Calculated properties

formula; case; theory; remark; result
Cl_O defect in a-In-Zn-O (In/Zn = 5/1); at an O site with original In–O bond lengths of 2.04, 2.07 and 2.11 Å; HSE06 (relaxed in HSE06); "a learned potential made the glass; not checked against measurements; one site in one model; one of its charges may have a lower form; it settled at another place or with other bonds"; transition level below conduction band (+1/-1) -2.09 eV
oxygen interstitial (O_i) in a-InGaZnO4 quenched at a rate of 270 K/ps; at a site where it rests at charge 0 as a peroxide ion, with O bonded to Ga at 1.84 Å, Zn at 2.01 Å, and O bonded to In at 2.13 Å; DD-PBE0; "a learned potential made the glass; not checked against measurements, and a related check on crystals missed; a single hole may be bound too weakly; one site in one model; a lower form of another sort isn't counted"; "transition level below conduction band (-1/-2) 1.95 eV; transition level above valence band (-1/-2) 1.34 eV"